Compound; Symmetry; System; Method; Remark; Result
AlTi2N; #194; -3% biaxial strain in the (0001) plane, other dimensions held; GGA-PBEsol; -; "DOS near EF (about ±0.2 eV) 0.435 states/eV per atom; E(ε) − E(0) 31.79 meV per atom; average in-plane stress (σxx + σyy)/2 (tensile > 0) -14.13 GPa"
TaTiMo; I4mm; -; revPBE; -; "DOS near EF (about ±0.2 eV) 1.397 states/eV per atom; average Fermi velocity 3.186 10⁵ m/s"
δ-TiH2; Fm-3m; -; r²SCAN; -; "DOS near EF (about ±0.2 eV) 0.542 states/eV per atom; average Fermi velocity 2.002 10⁵ m/s"
YB2; #191; on the lattice of LuB2; PBE+SOC; -; "DOS near EF (about ±0.2 eV) 0.319 states/eV per atom; average Fermi velocity 5.941 10⁵ m/s"
Nb2ZrHfN4; #187; -; GGA-PBE; -; DOS near EF (about ±0.2 eV) 0.397 states/eV per atom
A15 Mo3Ge; #223; on the lattice of Mo3Si; GGA-PBEsol; doubtful; DOS near EF (about ±0.2 eV) 0.417 states/eV per atom
WTiC; #160; -; GGA-PBEsol; -; "DOS near EF (about ±0.2 eV) 0.686 states/eV per atom; average Fermi velocity 2.689 10⁵ m/s"
hcp Zn; P63/mmc; +2.4% biaxial strain in the (0001) plane, other dimensions held; r²SCAN; doubtful: the average over energy may be far from the value at the Fermi level itself, and can even change the other way; DOS near EF (about ±0.2 eV) 0.213 states/eV per atom
Rh3Hf; #221; -; GGA-PBEsol; -; "DOS near EF (about ±0.2 eV) 0.864 states/eV per atom; average Fermi velocity 4.361 10⁵ m/s; direction-averaged Drude plasma frequency 6.083 eV; direction-averaged resistivity scaling figure of merit (ρ0λ) 7.062 10⁻¹⁶ Ω m²"
HgCsBr3; #221; -; r²SCAN; doubtful; DOS near EF (about ±0.2 eV) 0.105 states/eV per atom
Cu2AgRu; #119; -; GGA-PBEsol; -; "DOS near EF (about ±0.2 eV) 1.036 states/eV per atom; average Fermi velocity 1.728 10⁵ m/s; spin polarization ratio near the Fermi energy -38.38 %; GH 38.10 GPa; Hill-averaged Young's modulus 106.8 GPa; C11 194.7 GPa"
Zn5Sr; #191; -; r²SCAN; -; DOS near EF (about ±0.2 eV) 0.352 states/eV per atom
SnZnLu; #216; on the lattice of LuAuSn; optB88-vdW; -; "DOS near EF (about ±0.2 eV) 0.628 states/eV per atom; average Fermi velocity 5.890 10⁵ m/s"
SnZnY; #194; -; GGA-PBEsol; -; "DOS near EF (about ±0.2 eV) 0.450 states/eV per atom; direction-averaged Drude plasma frequency 4.195 eV; bare in-plane plasma frequency ωp,ab 3.831 eV; ħω_p,c 4.841 eV; direction-averaged resistivity scaling figure of merit (ρ0λ) 16.83 10⁻¹⁶ Ω m²; basal-plane ρλ 20.05 10⁻¹⁶ Ω m²"
Ni2C; I4/mcm; on the lattice of Ni2B; LDA (VWN); -; DOS near EF (about ±0.2 eV) 0.533 states/eV per atom
Al5AgMoW; #123; on the lattice of WMoCuAl5; GGA-PBEsol; -; DOS near EF (about ±0.2 eV) 0.149 states/eV per atom